Calculated properties

[GGA-PBEsol] CoNiGe4 (R-3m), -0.5% uniaxial strain along [0001]: average volume per atom = 14.8 Å^3/atom
[GGA-PBEsol] La2ScGaO6 (P21/c), on the lattice of La2ScInO6: bulk modulus B_0 = 114 GPa
[LDA] TaWSe4 (tantalum tungsten selenide), ultrathin sheet: electronic density of states near the Fermi level (within about 0.2 eV) = 0.580 states/eV per atom
[GGA-PBEsol] Ti-V compound TiV2 (Fd-3m, #227), uniaxial [111] strain of +0.75%: electronic density of states near the Fermi level (within about 0.2 eV) = 2.573 states/eV per atom, energy difference ΔE with respect to the unstrained lattice = -0.062 meV atom⁻¹, uniaxial stress (tension positive) = -0.100 GPa
[LDA] fcc Co (remark: doubtful): electronic density of states near the Fermi level (within about 0.2 eV) = 1.266 states/eV per atom, spin polarization ratio near the Fermi energy = -53.97 %, VRH-averaged elastic modulus E = 321.8 GPa, Poisson's ratio ν_H in the Hill approximation = 0.295, longitudinal sound velocity v_l (polycrystalline) = 6.622 km s⁻¹ [experimental value: Young's modulus = 199.7 GPa (β (fcc), 298 K), Poisson's ratio = 0.337 (β (fcc), 298 K); Co (P63/mmc): longitudinal speed of sound = 5.88 km/s (293 K)]
[LDA] WMo3O12 (tungsten molybdenum oxide), ultrathin sheet (remark: doubtful): electron affinity = 7.65 eV
[SCAN] YScInAlO6 (R3) (remark: doubtful): reciprocal of the direction-averaged inverse hole effective mass = 1.698 mₑ
[SevenNet-l3i5 (machine-learned potential)] ScBi2TiO6 (scandium bismuth titanium oxide) (R3, #146) (remark: without LO-TO splitting): ω_max(Γ) = 556 1/cm
[LDA] Hf3W3Zr2C4 (hafnium tungsten zirconium carbide) (P3m1, #156), biaxially strained by +3.6% in the (0001) plane: electronic density of states near the Fermi level (within about 0.4 eV) = 0.709 states/eV per atom
[HSE06@PBE] CsRbSiBrI5 (Imm2, #44): computed energy gap = 1.05 eV
[GGA-PBEsol] Hf2GeSiO8 (I-4, #82), biaxially strained by +1.2% in the (110) plane (remark: doubtful): m_e* = 1.16 mₑ
[GGA-PBEsol] CuS (copper sulfide) (F-43m, #216): elastic modulus C44 = 23.96 GPa, Poisson's ratio ν_H in the Hill approximation = 0.424, longitudinal sound velocity v_l (polycrystalline) = 4.998 km s⁻¹, S-wave velocity of the polycrystalline material = 1.813 km s⁻¹, θ_D from elastic constants = 239.1 K
[LAK] awaruite (Ni3Fe), biaxially strained by +1% in the (001) plane: magnetic moment per atom = 1.40 Bohr magnetons per atom [experimental value: unstrained Ni3Fe (Cu3Au type, Pm-3m): saturation moment per atom = 1.2 μB (ordered, approximate)]
[PW91] CdAg2Ge (cadmium silver germanide) (Fm-3m, #225): heat of formation = 0.13 eV atom⁻¹
[TPSS] Ti-Mn-Sn compound Ti2MnSn (Fm-3m, #225) (remark: doubtful): average volume per atom = 15.7 Å^3/atom
[GGA-PBE] BaPbHf2O6 (barium lead hafnium oxide) (P4/mmm, #123) (remark: doubtful): heat of formation = -2.91 eV atom⁻¹